amorphous In-Ga-Zn oxide (In:Ga:Zn = 5:1:6), O atom (neighbours Ga at 1.86 Å (which has 4 O), Ga at 1.92 Å (3 O), In at 2.11 Å (6 O); 3.03 Å from the defect) at an O vacancy with one H 2.7 Å away (charge -1; as H on metal; the missing O was bonded to 1 In, 1 Ga and 1 Zn; the metals nearest to the vacant site are Ga at 1.6 Å, Zn at 1.7 Å, In at 2.3 Å, Zn at 3.2 Å and Zn at 3.7 Å); LAK ΔSCF on r²SCAN geometries (remark: not checked against measurements; a learned potential made the glass; it may ionize in a larger cell; metals trap two of the electrons, and in HSE06 such forms are almost never as stable as charge +1; without the cell's charged background, about 0.2 eV higher per unit of positive charge); core-level O 1s binding-energy shift (relative to its element's mean in the defect-free film): 0.24 eV
amorphous InGaZnO$_{4}$ capped with amorphous Al$_{2}$O$_{3}$, O atom (bonded to 3 Al at 1.73 to 1.90 Å; 4.3 Å from the defect's centre; 2.1 Å into the amorphous Al2O3 from the interface) at an O vacancy with 2 N in place of 2 O beside it (charge 0; 0.6 Å into the amorphous InGaZnO4 from the interface) in a stack; HSE06 ΔSCF (remark: atoms' shifts narrowly missed their lab check; one small model of the interface; includes a wider rearrangement of the stack); core-level O 1s binding-energy shift (relative to the same atom without the defect): 0.06 eV
amorphous Si$_{2}$N$_{2}$O terminated with 1.7 NH$_{2}$, 3.4 OH and 3.4 NH per nm², O atom (in HO2; bonded to O, and to Si of the surface) of the adsorbed product of the step NH2* + H2O2 → OOH* + NH3, coverage 0.85 × 10¹⁴ cm⁻²; r²SCAN ΔSCF on r²SCAN+rVV10 geometries (remark: not checked against measurements; one small patch, and a learned potential made the glass; the surface is metastable, as it has a lower form; the product may have lower forms; less sure, as electrons probably drifted into a level that the hole pulls down); core-level O 1s binding-energy shift (relative to O bonded to H and O in gaseous H2O2): -2.56 eV; final-state (screening) part of the O 1s shift (relative to O bonded to H and O in gaseous H2O2): -2.15 eV
amorphous oxide of In and Zn in the atomic ratio 5:1, O atom (of those within 4 Å) whose 1s level changes most at an O vacancy (charge +2); HSE06 ΔSCF on r²SCAN geometries (remark: not checked against measurements; a learned potential made the glass; without the cell's charged background, about 0.2 eV higher per unit of positive charge; some sites aren't minima in HSE06; some sites include a lasting rearrangement of the glass); core-level O 1s binding-energy shift (relative to its element's mean in the defect-free film, mean over the 13 sites where it's bonded to 4 In): 0.47 eV
InGaZnO$_{4}$ in the amorphous phase, O atom (neighbours Ga at 1.82 Å (which has 4 O), Ga at 1.89 Å (4 O), In at 2.12 Å (6 O); 2.58 Å from the defect) at interstitial H (charge -1; as H on metal; nearest metals Ga at 1.7 Å, Zn at 1.7 Å, Zn at 2.7 Å, Ga at 3.3 Å and Ga at 3.3 Å); r²SCAN ΔSCF (remark: not checked against measurements; a learned potential made the glass; usually not the lowest form at this charge; includes a lasting rearrangement of the glass; without the cell's charged background, about 0.2 eV higher per unit of positive charge); core-level O 1s binding-energy shift (relative to its element's mean in the defect-free film): -0.14 eV
(001)-oriented monoclinic HfO$_{2}$ after surface hydroxylation (7.6 × 10¹⁴ OH/cm² in bridging sites), O atom (in CHO2; bonded to C, and to Hf of the surface) of reacted HCOOH (split into CHO2 (on Hf) and H (on O)), coverage 0.95 × 10¹⁴ cm⁻²; r²SCAN ΔSCF on r²SCAN+rVV10 geometries (remark: not checked against measurements; other products may be lower); core-level O 1s binding-energy shift (relative to O bonded to C in gaseous HCOOH): -1.81 eV; initial-state part of the O 1s shift (relative to O bonded to C in gaseous HCOOH): 0.14 eV; final-state (screening) part of the O 1s shift (relative to O bonded to C in gaseous HCOOH): -1.95 eV
amorphous HfO2 on amorphous InGaZnO4, O atom (bonded to 1 Ga at 1.80 Å, 1 Hf at 1.98 Å and 1 In at 2.23 Å; 2.2 Å from the defect's centre; 0.8 Å into the amorphous InGaZnO4 from the interface) at an O vacancy (charge +2; 0.9 Å into the amorphous InGaZnO4 from the interface) in a stack; HSE06 ΔSCF (remark: atoms' shifts narrowly missed their lab check; one small model of the interface; includes a wider rearrangement of the stack); core-level O 1s binding-energy shift (relative to the mean line inside the amorphous InGaZnO4 without the defect): 0.23 eV
pristine Mo(110), O atom (bonded to C and Ti, and to 2 Mo of the surface) of intact adsorbed Ti(OiPr)4, coverage 0.65 × 10¹⁴ cm⁻²; RPBE ΔSCF on r²SCAN+rVV10 geometries (remark: not checked against measurements); core-level O 1s binding-energy shift (relative to O bonded to C and Ti in gaseous Ti(OiPr)4, after adding the adsorbate-free surface's work function): 0.26 eV